Computed values

reaction Mo(PhEt)2* → Mo(cyclo[C(CHCH3)CHCHCHCHCH])(PhEt)* + H* on Mo(110) precovered with 9.1 O per nm², 1.75 nm² cell, PhEt: ethylbenzene | rev-vdW-DF2 (remark: this method missed its lab check on clean surfaces' barriers; it binds differently on the clean surface; the clean surface's cell may differ in width) | energy of the transition state less that on the clean surface, both relative to the gas 0.76 eV
reaction Ru(dmbd)(CO)3* → Ru(CH3C(CH)C(CH2)CH3)(CO)3* + H* on Ru(0001) precovered with 10.1 H per nm², 1.59 nm² cell, dmbd: 2,3-dimethylbutadiene | r2SCAN+rVV10//rev-vdW-DF2 (remark: the same calculation in rev-vdW-DF2 missed its lab check on clean surfaces' barriers; the search may have missed a lower arrangement of the layer; it binds differently on the clean surface) | energy of the transition state less that on the clean surface, both relative to the gas 1.25 eV
the reaction CH3OH* → CH3O* + H* on Rh(111) precovered with 3.0 CH2CHCH2 per nm², 1.01 nm² cell | rev-vdW-DF2 (remark: this method missed its lab check on clean surfaces' barriers; it binds differently on the clean surface) | energy of the transition state less that on the clean surface, both relative to the gas 0.01 eV